| compound | space group | method | result |
|---|---|---|---|
| La2Sn2O7 | P21/c | r2SCAN, harmonic | lowest optical phonon at Γ (negative if imaginary) by r2SCAN -54 cm⁻¹; highest phonon at Γ without the LO shift by r2SCAN 828 cm⁻¹; lowest phonon among the waves that double the cell (negative if imaginary) by r2SCAN -77 cm⁻¹; most imaginary phonon (negative, or 0 if there is none) by r2SCAN -77 cm⁻¹; top of the phonon spectrum by r2SCAN 835 cm⁻¹ |
| Ba8Zr3Sb4O24 | I4/mmm | r2SCAN, harmonic | lowest optical phonon at Γ (negative if imaginary) by r2SCAN 71 cm⁻¹; highest phonon at Γ without the LO shift by r2SCAN 795 cm⁻¹; lowest phonon among the waves that double the cell (negative if imaginary) by r2SCAN 58 cm⁻¹; most imaginary phonon (negative, or 0 if there is none) by r2SCAN 0 cm⁻¹; top of the phonon spectrum by r2SCAN 800 cm⁻¹; mean phonon frequency by r2SCAN 306 cm⁻¹ |